## monoclinic Ti6C3N2 (001) surface (space group No. 12), terminated by 2 N, with 3 Ti beneath and, on the other side, terminated by 3 Ti, with 3 C beneath
r2SCAN results
mean surface energy: 3.24 J/m²
mean tensile surface stress averaged over directions: -1.8 N/m

## rhombohedral BaMg3(CO3)4 (space group No. 155)
r2SCAN with HSE06 band edges results
remark: only lower bounds
p type limit above valence band: 0.74 eV
n type limit below conduction band: 3.04 eV

## tetragonal BaIrGe3 (101) surface (space group No. 107), terminated by a half layer of Ba, with Ge and Ir beneath
r2SCAN results
work function: 2.7 eV

## La2TeF4 (space group R-3m), (10-11) surface, ending in F over La
r2SCAN results
outer atoms move out from slab middle (F): -0.11 Å